First-principles data

Q: What does v2-sregTM give for Hf2NbS5Te in Cm, no. 8 (uniaxially strained by -1.5% along [100], zero transverse strain)?
A: The calculated electronic band gap is 0.00 eV.

Task: estimate the PET-OMAD-S (machine-learned potential) result for MgAg2SiTe4 in I-42m, no. 121.
Answer: bulk modulus B0 44 GPa

Task: estimate the optB86b-vdW result for MgFeSn2O6 in R3, no. 146.
Answer: total magnetic moment per atom 0.41 μ_B/atom

Q: What does mBEEF give for PaAsSe in P4/nmm, no. 129 (remark: doubtful)?
A: The ΔEf is -1.08 eV atom⁻¹.

Task: estimate the MACE-MPA-0 (machine-learned potential) result for V4FeZn in P4/mmm, no. 123.
Answer: softest optical mode frequency at q = 0 (negative if unstable) 97.51 cm-1

Q: What does DFT-r2SCAN give for Hf2OsIn in P4/mmm (on the lattice of Hf2FeIn)?
A: The bulk modulus B0 is 174 GPa.

Task: estimate the DFT (LDA) result for Ta2MoS4Te2 in P3m1, no. 156.
Answer: density of states within about 0.2 eV of the Fermi energy 0.717 states/eV per atom

Task: estimate the DFT-r2SCAN result for Ta2Cr3Fe in R-3m, no. 166.
Answer: density of states within about 0.2 eV of the Fermi energy 0.724 states/eV per atom, degree of spin polarisation around EF 28.80 % and largest single-site spin moment (m_max) 2.373 Bohr magnetons

Q: What does DFT-r2SCAN give for CaSi2 in P42/mnm?
A: The crystallographic density Dx is 1.673 g cm⁻³, the mean nearest-neighbor separation is 2.379 Å, the lattice parameter along the a axis is 5.609 Å, the cell parameter along the c axis is 6.074 Å and the average Si-site bond length (first coordination sphere) is 2.115 Å.
When CaSi2 (R-3m) is measured, the density is 2.5 g/cm³ (298 K).

Task: estimate the DFT-PBEsol result for Cu2InGaSe2Te2 in C2.
Answer: V/N 25.5 A^3/atom

Q: What does LAK give for Lu2TaNbN4O2 in Pm, no. 6?
A: The CBM effective mass is 1.61 m_0.

Task: estimate the DFT-PBEsol result for an ultrathin sheet of PbFI (uniaxial strain of +2% in the sheet plane, transverse to the shortest primitive vector) (remark: without LO-TO splitting).
Answer: highest Γ-point phonon frequency 326 cm-1

Q: What does PET-OMat-S (machine-learned potential) give for Pd2PtC2 in C2, no. 5?
A: The V/N is 12.7 A^3/atom.

Task: estimate the DFT-PBEsol result for SrMg2NiF8 in P2/m, no. 10 (spiral magnetic structure, 120° turn angle).
Answer: calculated electronic band gap 1.50 eV

Q: What does DFT-PBEsol give for SrCuMnGe2 in I-4m2, no. 119 (+2% uniaxial strain parallel to [001])?
A: The strain averaged over the two transverse directions is -0.621 %.

Q: What does DFT-PBEsol give for rutile SnO2 in P42/mnm (+1.6% uniaxial strain along [110])?
A: The E_strain is 2.962 meV per atom and the uniaxial stress (tension positive) is 5.101 GPa.